We ran MACE-MPA-0 (machine-learned potential) on NiCu7 (I4/mmm, no. 139) and found that its atomic volume is 11.9 Å³/atom.